r2SCAN run on Cl at an Al site of the [-111] Σ7 (321) symmetric tilt grain boundary in RuAl with the CsCl structure, replacing the least crowded aluminum atom, one solute atom for every 1.00 nm² (remark: not checked against measurements) finished: energy change on moving the solute from a substitutional site in bulk RuAl to the segregation site = -1.04 eV